N diffusion along the (10-11)[1-210] symmetric tilt grain boundary in hcp Ru by r²SCAN (remark: this method missed its lab check) -> segregation energy from its most stable site in bulk Ru (negative if bound) -0.69 eV